According to r2SCAN meta-GGA, hexagonal Sc6FeTe2 (P-62m) has a maximum on-site magnetic moment of 2.39 μB, a μ0M of 0.13 T, a magnitude of the spin polarization at the Fermi level of 3 % and a lowest energy among non-FM spin configurations, referenced to FM of 16 meV per magnetic atom.

At the r2SCAN meta-GGA level, monoclinic Cu2RuO5 (P2/m) (remark: the magnetic order is undecided) shows a maximum on-site magnetic moment of 0.66 μB, a μ0M of 0.06 T and a magnitude of the spin polarization at the Fermi level of 41 %.

At the r²SCAN+U+rVV10 level, triclinic FeSnSe2O6 (P1) shows a maximum on-site magnetic moment of 3.92 μB, a μ0M of 0.00 T and a lowest energy among non-FM spin configurations, referenced to FM of -133 meV per magnetic atom.

According to r2SCAN meta-GGA, tetragonal ScW (P4/nmm) (remark: the magnetic order is undecided) has a maximum on-site magnetic moment of 0.61 μB, a μ0M of 0.23 T, a magnitude of the spin polarization at the Fermi level of 26 % and a lowest energy among non-FM spin configurations, referenced to FM of 0.0 meV per magnetic atom.

At the r2SCAN meta-GGA level, Ta2V4InSn (P4/mmm) shows a maximum on-site magnetic moment of 2.03 μB, a μ0M of 0.00 T, a magnitude of the spin polarization at the Fermi level of 0.00 % and a lowest energy among non-FM spin configurations, referenced to FM of -280 meV per magnetic atom.

According to r2SCAN meta-GGA, monoclinic Y2CoVN4 (C2) has a maximum on-site magnetic moment of 1.72 μB, a μ0M of 0.00 T and a lowest energy among non-FM spin configurations, referenced to FM of -44 meV per magnetic atom.

At the r²SCAN+U level, monoclinic YCrNbO6 (P2/c) (remark: the magnetic order is undecided) shows a maximum on-site magnetic moment of 2.43 μB, a μ0M of 0.23 T and a lowest energy among non-FM spin configurations, referenced to FM of 0.0 meV per magnetic atom.

According to DFT (PBEsol), Ti17CrO3 (R3m) has a maximum on-site magnetic moment of 2.33 μB, a μ0M of 0.00 T, a magnitude of the spin polarization at the Fermi level of 0.00 % and a lowest energy among non-FM spin configurations, referenced to FM of -26 meV per magnetic atom.